First-principles data

With DFT-r2SCAN, we obtain for the 119Sn Mössbauer resonance in Sn₂AgLa₂ (P4/mbm, #127) a chemical isomer shift of tin relative to SnO₂ or CaSnO₃ of 2.00 mm/s, a Sn quadrupole splitting of 1.67 mm/s, a Vzz(Sn) of -20.1 ×10²¹ V/m² and an asymmetry parameter η of the Sn EFG tensor of 0.12.
With r2SCAN+rVV10, we obtain for the 119Sn Mössbauer resonance in SnMn₂CdCl₈ (P2/m, #10) a chemical isomer shift of tin relative to SnO₂ or CaSnO₃ of 4.40 mm/s, a Sn quadrupole splitting of 0.16 mm/s, a Vzz(Sn) of -1.96 ×10²¹ V/m² and an asymmetry parameter η of the Sn EFG tensor of 0.25.